| Compound | Case | Functional | Remark | avg. ICOHP (Co–Co back bonds, intact), before modification, surface Co binding 1 added H [eV] | Final-state average ICOHP of the unbroken back bonds to Co of surface Co atoms having 1 added H neighbors [eV] |
|---|---|---|---|---|---|
| Co(0001) surface carrying 4.8 adsorbed hydrogen atoms per nm², with no termination before adsorption | 0.63 nm^2 surface supercell | r2SCAN+rVV10 | from a provisional projection | -1.26 | -1.19 |